Computed values

Compound, Symmetry, System, Functional, Result
Na2ThF6, Immm, -, r2SCAN, G_VRH 22.94 GPa; modulus of elasticity (Hill average) 59.58 GPa; ν_H 0.299; isotropic aggregate V_P 3.978 km/s; transverse sound velocity v_t of the polycrystalline aggregate 2.131 km/s
Ni2HfSi, Pmma, -, MACE-MPA-0 (machine-learned potential), G_VRH 71.54 GPa; modulus of elasticity (Hill average) 188.8 GPa; ν_H 0.320; isotropic aggregate V_P 5.218 km/s; transverse sound velocity v_t of the polycrystalline aggregate 2.688 km/s; Debye temperature from elastic constants 375.6 K
CsHgKPb, Ama2, -, PET-OMat-S (machine-learned potential), G_VRH 3.65 GPa; modulus of elasticity (Hill average) 9.71 GPa; ν_H 0.330; isotropic aggregate V_P 1.658 km/s; transverse sound velocity v_t of the polycrystalline aggregate 0.835 km/s; Debye temperature from elastic constants 77.81 K
Co3Sc4, R-3m, using the Sc4Ir3 cell parameters, SevenNet-0 (machine-learned potential), G_VRH 23.01 GPa; modulus of elasticity (Hill average) 60.42 GPa; C11 94.66 GPa; C12 46.43 GPa; C13 41.63 GPa; C33 56.37 GPa